Calculated properties

r2SCAN+rVV10 predicts that Ta2SiTe2 (R3m) has a width of the hyperbolic range of photon energy of 0.10 eV, a chroma C* of 7, a lightness L* of 66, a redness a* of 7, a yellowness b* of 3 and a least plasma energy over polarisations of 0.80 eV. derived from r2SCAN and from Eliashberg theory (on PBEsol's linear response) predicts that tetragonal Pd2LaB2C (I4/mmm) has a thermodynamic critical field at 0 K of 8 mT. DFT-PBEsol gives Y3MgN (Pm-3m) a product of λ and the phonons' mean square energy of 123 meV² and a logarithmic mean energy of the phonons that couple of 13.6 meV. rev-vdW-DF2 gives hexagonal AlI5 (P6_3/mcm) a density of 4.32 g/cm³, an energy above competing phases of 167 meV/atom and a states at Fermi level of 0.89 per eV per atom.